compound; system; theory; remark; reaction energy of the ligand's uptake [eV]
surface-fluorinated α-Al₂O₃(0001), 10.2 F nm⁻²; reaction Al(dmae)* + F* + Hdmae(g) → Al(dmae)2* + HF(g) (dmae = 2-dimethylaminoethoxide) at a top Al atom (originally bonded to 3 F and 3 O), for a reconstructed variant of the surface, lateral cell area 1.37 nm²; ωB97M-V//r2SCAN+rVV10; "not checked against measurements; the surface has many rebuilt forms, and lower ones may exist"; -0.68
fluorinated (1̄11) surface of monoclinic ZrO₂ with 18.0 F atoms per nm²; "reaction Zr* + F* + HCOOH(g) → Zr(HCOO)* + HF(g) at a top Zr atom (originally bonded to 6 F; already out on the surface, 6.4 Å from its lattice site), for a reconstructed variant of the surface, lateral cell area 1.33 nm²"; rev-vdW-DF2//r2SCAN+rVV10; "not checked against measurements; includes a rearrangement of the surface; the surface has many rebuilt forms, and lower ones may exist; the surface is metastable, as it has a lower form"; -0.08
five-coordinate site of GaF₃(011̄2); reaction Ga(SCH3)* + F* + CH3SH(g) → Ga(SCH3)2* + HF(g) at a top Ga atom (originally bonded to 5 F), surface area of 2.01 nm² per cell; rev-vdW-DF2//r2SCAN+rVV10; "not checked against measurements; a state may be metastable"; -0.13
(001) SnF₄; reaction Sn* + F* + Zn(C2H5)2(g) → Sn(C2H5)* + ZnF(C2H5)(g) at a top Sn atom (originally bonded to 6 F), surface area of 1.65 nm² per cell; r2SCAN+rVV10; not checked against measurements; -1.30
glassy ZrF₄; reaction Zr(OCH3)* + F* + CH3OH(g) → Zr(OCH3)2* + HF(g) at a top Zr atom (originally bonded to 6 F), surface area of 1.39 nm² per cell; RPBE//r2SCAN+rVV10; "not checked against measurements; one site of one small amorphous model"; 0.50
LaCl3(10-10); reaction La* + NMe3(g) → La(NMe3)* at a top La atom (originally bonded to 8 Cl), 1.96 nm² cell; rev-vdW-DF2//r2SCAN+rVV10; not checked against measurements; -0.91